Simulation summary

compound & case & functional & remark & result \\
\hline
bare Mo(110) slab & MoOCl4 adsorbed on a full inhibitor layer of ethanol (bound by EtOH → C2H5O* + ½ H2; 5.9 per nm²), 1.54 nm² periodic slab model & transition-state theory on r2SCAN+rVV10 & not checked against measurements; the adsorbed precursor is ionized, so this holds only at about one per cell; with estimated vibrations & Arrhenius activation energy of molecular desorption (400 °C) 2.73 eV; log10 of the prefactor of molecular desorption in s⁻¹ (400 °C) 16.6; log10 of the rate constant of molecular desorption in s⁻¹ (250 °C) -9.8; log10 of the rate constant of molecular desorption in s⁻¹ (400 °C) -3.9; log10 of the rate constant of molecular desorption in s⁻¹ (550 °C) -0.2 \\
amorphous HfO2 with 6.7 OH per nm² & H2O adsorbed on a full inhibitor layer of ethanol (bound by EtOH + OH* → C2H5O* + H2O; 5.9 per nm²), 1.19 nm² cell & transition-state theory on optB88-vdW//r2SCAN+rVV10 & r2SCAN+rVV10 missed its lab check on layers' densities and losses; one patch of a glass that a learned potential made; the reference surface relaxed to a lower form & Arrhenius activation energy of molecular desorption (250 °C) 0.96 eV; log10 of the rate constant of molecular desorption in s⁻¹ (150 °C) 5.1; log10 of the rate constant of molecular desorption in s⁻¹ (250 °C) 7.3; log10 of the rate constant of molecular desorption in s⁻¹ (350 °C) 8.8; log10 of the rate constant of molecular desorption in s⁻¹ (450 °C) 9.8 \\
amorphous InGaZnO4 with 6.9 OH per nm² & HfCl4 adsorbed on a full inhibitor layer of aniline (bound by aniline + OH* → C6H6N* + H2O; 4.3 per nm²), less one molecule per cell,, 1.16 nm² cell & transition-state theory on HSE06-D3(BJ)//r2SCAN+rVV10 & not checked against measurements; one patch of a glass that a learned potential made; the slab has a lower form; with estimated vibrations & Arrhenius activation energy of molecular desorption (250 °C) 1.38 eV; log10 of the rate constant of molecular desorption in s⁻¹ (150 °C) 2.6; log10 of the rate constant of molecular desorption in s⁻¹ (250 °C) 5.7; log10 of the rate constant of molecular desorption in s⁻¹ (350 °C) 7.9 \\
amorphous SiO$_{2}$ with 4.1 OH/nm² & (cyclopentadienyl)tris(dimethylamido)hafnium adsorbed on a full inhibitor layer of bis(dimethylamino)dimethylsilane (bound by SiMe2(NMe2)2 + H* → SiC4H12N* + C2H7N; 2.1 per nm²), 1.45 nm² periodic slab model & transition-state theory on optB88-vdW//r2SCAN+rVV10 & not checked against measurements; one patch of a glass that a learned potential made; the slab has a lower form; with estimated vibrations & Arrhenius activation energy of molecular desorption (250 °C) 1.01 eV; log10 of the rate constant of molecular desorption in s⁻¹ (150 °C) 7.1; log10 of the rate constant of molecular desorption in s⁻¹ (250 °C) 9.4; log10 of the rate constant of molecular desorption in s⁻¹ (350 °C) 10.9 \\
bare Ru(0001) slab & bis(acetylacetonato)dicarbonylruthenium adsorbed on a full inhibitor layer of (dimethylamino)trimethylsilane (bound by SiMe3(NMe2) → SiC5H14N* + ½ H2; 1.9 per nm²), 1.57 nm² periodic slab model & transition-state theory on optB88-vdW//r2SCAN+rVV10 & not checked against measurements; the inhibitors move aside, over an unknown barrier; with estimated vibrations & Arrhenius activation energy of molecular desorption (250 °C) 1.18 eV; log10 of the rate constant of molecular desorption in s⁻¹ (150 °C) 6.4; log10 of the rate constant of molecular desorption in s⁻¹ (250 °C) 9.1; log10 of the rate constant of molecular desorption in s⁻¹ (350 °C) 10.9 \\
β-Si$_{3}$N$_{4}$(0001) surface terminated with 6.0 OH nm⁻² and 6.0 NH nm⁻² & tricarbonyl(2,3-dimethylbutadiene)ruthenium adsorbed, 1.50 nm² periodic slab model & transition-state theory on ωB97M-V//r2SCAN+rVV10 & not checked against measurements; the slab has a lower form & Arrhenius activation energy of molecular desorption (250 °C) 0.60 eV; log10 of the rate constant of molecular desorption in s⁻¹ (150 °C) 11.1; log10 of the rate constant of molecular desorption in s⁻¹ (250 °C) 12.5 \\
amorphous Al$_{2}$O$_{3}$ with 7.2 OH/nm² & Mo(CO)6 adsorbed on a full inhibitor layer of butylamine (bound by BuNH2 + OH* → C4H10N* + H2O; 3.6 per nm²), 1.11 nm² periodic slab model & transition-state theory on ωB97M-V//r2SCAN+rVV10 & not checked against measurements; one patch of a glass that a learned potential made; the slab has a lower form; with estimated vibrations & Arrhenius activation energy of molecular desorption (250 °C) 0.51 eV; log10 of the rate constant of molecular desorption in s⁻¹ (150 °C) 10.3; log10 of the rate constant of molecular desorption in s⁻¹ (250 °C) 11.5; log10 of the rate constant of molecular desorption in s⁻¹ (350 °C) 12.3 \\
hydroxylated monoclinic ZrO$_{2}$($\bar{1}$11) with 4.5 bridging OH nm⁻² & MoO2Cl2 adsorbed on a full inhibitor layer of acetic acid (bound by AcOH + OH* → C2H3O2* + H2O; 4.5 per nm²), 1.33 nm² periodic slab model & transition-state theory on HSE06-D3(BJ)//r2SCAN+rVV10 & not checked against measurements; with estimated vibrations & Arrhenius activation energy of molecular desorption (400 °C) 1.93 eV; log10 of the rate constant of molecular desorption in s⁻¹ (250 °C) 0.1; log10 of the rate constant of molecular desorption in s⁻¹ (400 °C) 4.2; log10 of the rate constant of molecular desorption in s⁻¹ (550 °C) 6.8 \\